Computed values

| Compound | System | Method | Remark | Result |
|---|---|---|---|---|
| bare AlN(10-10) surface | Ru atom (bonded to 9 C, and to Al of the surface) of intact adsorbed Ru(EtCp)2, surface coverage 0.59 nm⁻² | r2SCAN ΔSCF on r2SCAN+rVV10 geometries | not checked against measurements; partly dissociated, with a bond stretched by over 18%; less sure for a transition metal in a compound | core-level Ru 3d5/2 binding-energy shift (relative to Ru bonded to 10 C in gaseous Ru(EtCp)2) -0.45 eV; initial-state part of the Ru 3d5/2 shift (relative to Ru bonded to 10 C in gaseous Ru(EtCp)2) 0.88 eV; final-state (screening) part of the Ru 3d5/2 shift (relative to Ru bonded to 10 C in gaseous Ru(EtCp)2) -1.33 eV |
| clean Pd(111) surface | Ru atom (bonded to 4 O) of intact adsorbed RuO4, surface coverage 0.95 nm⁻² | RPBE ΔSCF on r2SCAN+rVV10 geometries | not checked against measurements; less sure for a transition metal in a compound | shift in Ru 3d5/2 core ionisation energy (binding energy plus adsorbate-free surface work function) relative to ruthenium attached to 4 O in RuO<sub>4</sub> gas -7.00 eV |
| bare W(110) | Ru atom (bonded to 4 C, and to 4 W of the surface) of intact adsorbed (benzene)(1,3-cyclohexadiene)ruthenium, coverage 0.88 per nm² | r2SCAN ΔSCF on r2SCAN+rVV10 geometries | not checked against measurements; partly dissociated, with a bond stretched by over 18%; less sure for a transition metal in a compound | core-level Ru 3d5/2 binding-energy shift (relative to Ru bonded to 10 C in gaseous Ru(C6H6)(chd), after adding the adsorbate-free surface's work function) -0.89 eV; initial-state part of the Ru 3d5/2 shift (relative to Ru bonded to 10 C in gaseous Ru(C6H6)(chd), after adding the adsorbate-free surface's work function) 1.62 eV; final-state (screening) part of the Ru 3d5/2 shift (relative to Ru bonded to 10 C in gaseous Ru(C6H6)(chd), after adding the adsorbate-free surface's work function) -2.51 eV |
| hydroxylated α-Al2O3(0001), with 15.3 bridging OH per nm² | Ru atom (in a molecule with no bond to the surface; bonded to 10 C) of intact adsorbed (benzene)(1,3-cyclohexadiene)ruthenium, coverage 0.73 per nm² | HSE06 ΔSCF on r2SCAN+rVV10 geometries | not checked against measurements; less sure for a transition metal in a compound | core-level Ru 3d5/2 binding-energy shift (relative to Ru bonded to 10 C in gaseous Ru(C6H6)(chd)) -0.93 eV |